Simulation summary

According to r2SCAN+rVV10, butyltrihydroxysilane adsorbed on a-HfO2 with a surface OH coverage of 6.7 per nm² (slab cell with a surface area of 1.19 nm²) (remark: one patch of a glass that a learned potential made) has a shortest distance from the molecule's O to the surface's Hf of 2.37 Å, a shortest distance from the molecule's H to the surface's O of 1.63 Å, a shortest distance from the molecule's O to the surface's H of 2.23 Å, an elongation of the molecule's most stretched O-H bond on adsorption of 4 % and a net Bader charge of the adsorbed molecule of -0.03 e.